First-principles data

Calculations on RbMnF4·H2O (C2/c) with r2SCAN+U yield a maximum local magnetic moment of 3.28 μB, a saturation magnetization of 0.00 T and a ferromagnetic stabilization energy relative to the lowest competing magnetic order of -5 meV per magnetic atom. Measurements on RbMnF4(H2O) (phase not stated) find an ordered moment of 3.46 μB (powder, for Mn, neutron diffraction).